rVV10 gives an atomically thin sheet of HfTaSe (P4/nmm, no. 129) (1-layer slab) (remark: doubtful) a DOS within ~0.2 eV of E_F of 0.681 states/eV per atom. r²SCAN gives the RuPdGa₂(110) surface (Fm-3m, no. 225) (4.3 Å thick film) a work function of 4.66 eV. HSE12s gives ordered Hf₀.₇₅Ti₀.₂₅Se₁.₅Te₀.₅ (P2/m, no. 10) a DOS within ~0.4 eV of E_F of 0.144 states/eV per atom. r²SCAN predicts that CrMnPd6 (P4/mmm) has an a of 3.898 angstrom and a cell length c of 7.787 angstrom. r²SCAN gives C replacing N (site 3 of 5) in InGa₅N₅Sb (P3m1, no. 156) (substitution level 1/15) a DOS within ~0.4 eV of E_F of 0.155 states/eV per atom. GGA-PBEsol gives the ordered InTe₀.₄Se₀.₄S₀.₂(11-20) surface (R3m, no. 160) (6.2 Å thick film) a DOS within ~0.2 eV of E_F of 0.353 states/eV per atom. r²SCAN gives a neutral Al-site vacancy (site 3 of 3) in Ga₃Al₃PAs₅ (Pm, no. 6) (24-atom simulation cell) a calculated largest gap near E_F of 1.303 eV and a calculated HOMO-LUMO energy gap ΔE_HL of 0.000 eV. SOGGA predicts that the HfGeTe(100) surface (P4/nmm, no. 129) (3.8 Å thick film) (remark: doubtful) has a work function of 4.33 eV.